{"compound": "Ba2Pd(AsO4)2", "space_group": "C2/m", "system": "at 300 K", "method": "DFT (r2SCAN)", "lattice thermal conductivity [W/(m K)]": 2.7, "isotopically pure lattice thermal conductivity [W/(m K)]": 2.7, "lattice thermal conductivity in 100 nm grains [W/(m K)]": 2.0, "lattice thermal diffusivity [mm²/s]": 1.5, "isochoric heat capacity [MJ/(m³ K)]": 1.81, "heat capacity weighted anharmonic linewidth percent of frequency": 2.9}
{"compound": "IrPTe", "space_group": "P2_1/c", "system": "evaluated at temperature T = 300 K", "method": "DFT (r2SCAN)", "lattice thermal conductivity [W/(m K)]": 39, "isotopically pure lattice thermal conductivity [W/(m K)]": 43, "lattice thermal conductivity in 100 nm grains [W/(m K)]": 16, "lattice thermal diffusivity [mm²/s]": 20, "isochoric heat capacity [MJ/(m³ K)]": 1.92, "heat capacity weighted anharmonic linewidth percent of frequency": 0.19}
{"compound": "magnesium tungsten oxide", "space_group": "Pbcn", "system": "evaluated at temperature T = 300 K", "method": "DFT (r2SCAN)", "lattice thermal conductivity [W/(m K)]": 5.6, "isotopically pure lattice thermal conductivity [W/(m K)]": 5.7, "lattice thermal conductivity in 100 nm grains [W/(m K)]": 4.0, "lattice thermal diffusivity [mm²/s]": 2.1, "isochoric heat capacity [MJ/(m³ K)]": 2.70, "heat capacity weighted anharmonic linewidth percent of frequency": 1.9}
{"compound": "Ag3VSe2S2", "space_group": "Cmm2", "system": "evaluated at temperature T = 300 K", "method": "r²SCAN+rVV10", "lattice thermal conductivity [W/(m K)]": 1.1, "isotopically pure lattice thermal conductivity [W/(m K)]": 1.1, "lattice thermal conductivity in 100 nm grains [W/(m K)]": 0.76, "lattice thermal diffusivity [mm²/s]": 0.76, "isochoric heat capacity [MJ/(m³ K)]": 1.43, "heat capacity weighted anharmonic linewidth percent of frequency": 4.6}
{"compound": "Cs2Pd3S4", "space_group": "Fmmm", "system": "evaluated at temperature T = 600 K", "method": "r²SCAN+rVV10", "lattice thermal conductivity (a) [W/(m K)]": 2.0, "lattice thermal conductivity (b) [W/(m K)]": 2.0, "lattice thermal conductivity (c) [W/(m K)]": 0.35}
{"compound": "AsSeI", "space_group": "P21/c", "system": "at 300 K", "method": "r²SCAN+rVV10", "lattice thermal conductivity [W/(m K)]": 1.1, "isotopically pure lattice thermal conductivity [W/(m K)]": 1.1, "lattice thermal conductivity in 100 nm grains [W/(m K)]": 0.92, "lattice thermal diffusivity [mm²/s]": 0.83, "isochoric heat capacity [MJ/(m³ K)]": 1.33, "heat capacity weighted anharmonic linewidth percent of frequency": 1.9}
{"compound": "CdSiAsP", "space_group": "I2_12_12_1", "system": "evaluated at temperature T = 600 K", "method": "DFT (r2SCAN)", "lattice thermal conductivity [W/(m K)]": 3.9, "isotopically pure lattice thermal conductivity [W/(m K)]": 3.9, "lattice thermal conductivity in 100 nm grains [W/(m K)]": 1.8, "lattice thermal diffusivity [mm²/s]": 2.2, "isochoric heat capacity [MJ/(m³ K)]": 1.78, "heat capacity weighted anharmonic linewidth percent of frequency": 2.3}
{"compound": "MnSnO4", "space_group": "I-4m2", "system": "evaluated at temperature T = 300 K", "method": "r²SCAN+U", "lattice thermal conductivity [W/(m K)]": 14, "isotopically pure lattice thermal conductivity [W/(m K)]": 14, "lattice thermal conductivity in 100 nm grains [W/(m K)]": 9.3, "lattice thermal diffusivity [mm²/s]": 5.5, "isochoric heat capacity [MJ/(m³ K)]": 2.54, "heat capacity weighted anharmonic linewidth percent of frequency": 2.1}
{"compound": "CaNb2O3(PO4)2", "space_group": "C2/c", "system": "evaluated at temperature T = 300 K", "method": "DFT (r2SCAN)", "lattice thermal conductivity [W/(m K)]": 3.0, "isotopically pure lattice thermal conductivity [W/(m K)]": 3.0, "lattice thermal conductivity in 100 nm grains [W/(m K)]": 2.5, "lattice thermal diffusivity [mm²/s]": 1.4, "isochoric heat capacity [MJ/(m³ K)]": 2.15, "heat capacity weighted anharmonic linewidth percent of frequency": 2.6}
{"compound": "CaMnTeO6", "space_group": "P312", "system": "at 600 K", "method": "r²SCAN+U", "lattice thermal conductivity (a) [W/(m K)]": 7.9, "lattice thermal conductivity (b) [W/(m K)]": 7.9, "lattice thermal conductivity (c) [W/(m K)]": 2.9}
{"compound": "Ba2RhO3F", "space_group": "P4/nmm", "system": "evaluated at temperature T = 300 K", "method": "DFT (r2SCAN)", "lattice thermal conductivity (a) [W/(m K)]": 4.0, "lattice thermal conductivity (b) [W/(m K)]": 4.0, "lattice thermal conductivity (c) [W/(m K)]": 1.2}
{"compound": "silver trifluoride", "space_group": "Pnma", "system": "evaluated at temperature T = 300 K", "method": "DFT (r2SCAN)", "lattice thermal conductivity [W/(m K)]": 4.2, "isotopically pure lattice thermal conductivity [W/(m K)]": 4.2, "lattice thermal conductivity in 100 nm grains [W/(m K)]": 3.8, "lattice thermal diffusivity [mm²/s]": 1.8, "isochoric heat capacity [MJ/(m³ K)]": 2.34, "heat capacity weighted anharmonic linewidth percent of frequency": 3.6}